{"compound": "Pca2₁ Hf0.5Zr0.5O2 with 6.25% Tm on cation sites, compensated by vacancies on 1.56% of O sites", "system": "fully relaxed, one Hf15Zr15Tm2O63 special quasirandom structure (SQS), single-domain, x_1 along the long axis and x_3 along P, with P referenced to fluorite", "method": "DFT (PBEsol)", "remark": "not checked against measurements", "e33 [C/m2]": -1.30, "e31 [C/m2]": -1.22, "e32 [C/m2]": -1.46, "e15 [C/m2]": -0.18, "e24 [C/m2]": 0.70}
{"compound": "polar orthorhombic (Pca21) HfO2 with Al on 3.12% of the cation sites, Y on 3.12% of the cation sites and compensating vacancies on 1.56% of the O sites", "system": "stress-free, one quasi-random Hf30AlYO63 cell, single domain, axis 1 the long one and 3 along the polarization as counted from fluorite", "method": "HSE06 hybrid DFT", "remark": "not checked against measurements", "e33 [C/m2]": -1.36, "e31 [C/m2]": -2.04, "e32 [C/m2]": -1.37, "e15 [C/m2]": -0.33, "e24 [C/m2]": 0.55}
{"compound": "polar orthorhombic (Pca21) Hf0.5Zr0.5O2 with Mg on 6.25% of the cation sites and Nb on 12.5% of the cation sites", "system": "stress-free, one quasi-random Hf13Zr13Nb4Mg2O64 cell, single domain, axis 1 the long one and 3 along the polarization as counted from fluorite", "method": "DFT (PBEsol)", "remark": "not checked against measurements", "e33 [C/m2]": -1.47, "e31 [C/m2]": -2.09, "e32 [C/m2]": -1.74, "e15 [C/m2]": -0.27, "e24 [C/m2]": 0.75}
{"compound": "wurtzite-type AlN with iron substituted on 8.33% of the cation sites", "system": "zero pressure, one Al44Fe4N48 SQS, single-domain state", "method": "DFT-LDA", "remark": "not checked against measurements; the gap is narrow, which makes responses unsure", "e33 [C/m2]": 1.58, "e31 [C/m2]": -0.64, "e15 [C/m2]": -0.33, "e31,eff of a substrate-clamped thin film [C/m2]": -1.16}
{"compound": "Pca2₁ Hf0.75Zr0.25O2 with 12.5% Gd on cation sites, compensated by vacancies on 3.12% of O sites", "system": "fully relaxed, one Hf21Zr7Gd4O62 special quasirandom structure (SQS), single-domain, x_1 along the long axis and x_3 along P, with P referenced to fluorite", "method": "DFT (PBEsol)", "remark": "not checked against measurements", "e33 [C/m2]": -0.73, "e31 [C/m2]": -0.09, "e32 [C/m2]": -1.01, "e15 [C/m2]": 0.22, "e24 [C/m2]": 0.72}
{"compound": "Pca2₁ HfO2 with 6.25% Lu on cation sites, compensated by vacancies on 1.56% of O sites", "system": "single-domain (111) epitaxial film at 0% in-plane biaxial strain, single Hf30Lu2O63 SQS, 1 ∥ long axis, 3 ∥ polarization defined relative to the fluorite phase", "method": "DFT (PBEsol)", "remark": "not checked against measurements", "e33 [C/m2]": -1.15, "e31 [C/m2]": -1.29, "e32 [C/m2]": -1.27, "e15 [C/m2]": -0.18, "e24 [C/m2]": 0.66}
{"compound": "Mg,W-codoped polar orthorhombic ZrO2 (Pca2₁) with 6.25% Mg and 6.25% W on the cation sites", "system": "fully relaxed, one Zr28Mg2W2O64 special quasirandom structure (SQS), single-domain, x_1 along the long axis and x_3 along P, with P referenced to fluorite", "method": "r2SCAN meta-GGA", "remark": "not checked against measurements", "e33 [C/m2]": -1.81, "e31 [C/m2]": -2.90, "e32 [C/m2]": -2.11, "e15 [C/m2]": -0.43, "e24 [C/m2]": 0.70}
{"compound": "Mg,W-codoped polar orthorhombic Hf0.5Zr0.5O2 (Pca2₁) with 6.25% Mg and 6.25% W on the cation sites", "system": "fully relaxed, one Hf14Zr14Mg2W2O64 special quasirandom structure (SQS), single-domain, x_1 along the long axis and x_3 along P, with P referenced to fluorite", "method": "DFT-LDA", "remark": "not checked against measurements", "e33 [C/m2]": -1.63, "e31 [C/m2]": -1.58, "e32 [C/m2]": -1.47, "e15 [C/m2]": -0.23, "e24 [C/m2]": 0.74}
{"compound": "Sc-doped wurtzite ZnO with Sc on 12.5% of cation sites and charge-compensating vacancies on 6.25% of cation sites", "system": "zero pressure, one Zn39Sc6O48 SQS, single-domain state", "method": "r2SCAN meta-GGA", "remark": "not checked against measurements", "e33 [C/m2]": 1.57, "e31 [C/m2]": -0.43, "e15 [C/m2]": -0.34, "e31,eff of a substrate-clamped thin film [C/m2]": -1.39}